Calculated properties

| compound | space group | system | functional | a-axis lattice thermal conductivity [W/m·K] | κ$_{ph}$ ∥ b [W/m·K] | κ$_{ph}$ ∥ c [W/m·K] |
|---|---|---|---|---|---|---|
| NaSm3GeS7 | P63 | at 300 K | r2SCAN meta-GGA | 1.9 | 1.9 | 2.5 |